Calculated properties

Calculations on the aqueous oxidation of the Si-H bond of Si(GeH3)(SiH3)2-H (a cluster model of SiGe) by H2O2 (3 further explicit waters, etchant at 1 mol/L, multistep oxidation) with PBE0-D3(BJ)/SMD//B3LYP-D4 (remark: this method missed its lab check; the change with temperature is unreliable) yield a per-bond log10 TST rate (rate in s⁻¹) for 1 M etchant at T = 80 °C of -8.0. With LC-ωPBE-D3(BJ)/SMD//B3LYP-D4, we obtain for HF attack in water on the Si-O bond of SiF-O at a corner of the otherwise H-terminated prism Si₆O₉, on its inter-triangle edge (cluster model of SiO₂) (3 further explicit waters, etchant at 1 mol/L, associative path) (remark: this method missed its lab check; the change with temperature is unreliable) a per-bond log10 TST rate (rate in s⁻¹) for 1 M etchant at T = 80 °C of 3.9. Calculations on the aqueous cleavage of the Ta-O bond of TaO(OH)2-OTaO(OH)2 (a cluster model of Ta2O5) by HO2⁻ (keeping its O-O bond) (3 further explicit waters, etchant at 1 mol/L, a path on which the metal first binds the new group) with ωB97M-V/C-PCM//B3LYP-D4 (remark: this method missed its lab check; the change with temperature is unreliable; the metal has fewer neighbors than in many solids, so may react far more easily than its film; the metal may hold too few waters; ωB97M-V's barriers on metals are below measured ones; forms with a further bridge, which can be much lower, were left out) yield a per-bond log10 TST rate (rate in s⁻¹) for 1 M etchant at T = 80 °C of 0.8. With PBE0-D3(BJ)/SMD//B3LYP-D4, we obtain for the aqueous cleavage of the Si-N bond of SiCl(OH)2-NHSiH3 (a cluster model of nitride with leftover Cl) by HF2⁻ with NH4⁺ (3 further explicit waters, etchant at 1 mol/L, its parts already together, associative path) (remark: this method missed its lab check; the change with temperature is unreliable; ωB97M-V's Si-N barriers are far below those from measured etch rates) a base-10 logarithm of the per-bond Eyring rate in s⁻¹ at 80 °C and a pre-associated etchant concentration of 1 mol L⁻¹ of 4.7. Calculations on Si-O bond breaking by H₂SO₄(aq) in SiO₂ modeled as a Si(OSiH₃)₂F-OSiH₃ cluster (3 further explicit waters, etchant at 1 mol/L, its parts already together, associative path) with LC-ωPBE-D3(BJ)/SMD//B3LYP-D4 (remark: this method missed its lab check) yield a base-10 logarithm of the per-bond Eyring rate in s⁻¹ at 25 °C and a pre-associated etchant concentration of 1 mol L⁻¹ of 0.0. Calculations on the aqueous cleavage of the Si-H bond of SiH(OH)2-H by HF (3 further explicit waters, etchant at 1 mol/L, associative path) with PBE0-D3(BJ)/SMD//B3LYP-D4 (remark: this method missed its lab check; the change with temperature is unreliable) yield a per-bond log10 TST rate (rate in s⁻¹) for 1 M etchant at T = 80 °C of 2.6. With LC-ωPBE-D3(BJ)/SMD//B3LYP-D4, we obtain for H₃PO₄-induced splitting of Si(CH₃)(OH)₂-NHSiH₃ (SiCN model cluster) at its Si–N bond with H₃O⁺ as co-reactant under aqueous conditions (3 further explicit waters, etchant at 1 mol/L, its parts already together, associative path) (remark: this method missed its lab check; the change with temperature is unreliable; ωB97M-V's Si-N barriers are far below those from measured etch rates) a base-10 logarithm of the per-bond Eyring rate in s⁻¹ at 80 °C and a pre-associated etchant concentration of 1 mol L⁻¹ of 5.0 and a base-10 logarithm of the per-bond Eyring rate in s⁻¹ at 160 °C and a pre-associated etchant concentration of 1 mol L⁻¹ of 4.2. With LC-ωPBE-D3(BJ)/SMD//B3LYP-D4, we obtain for the aqueous cleavage of the Ge-O bond of Ge(OH)3-OSiH3 (a cluster model of SiGe's oxide) by F⁻ (6 further explicit waters, etchant at 1 mol/L, associative path) (remark: this method missed its lab check; the change with temperature is unreliable) a per-bond log10 TST rate (rate in s⁻¹) for 1 M etchant at T = 80 °C of 2.7.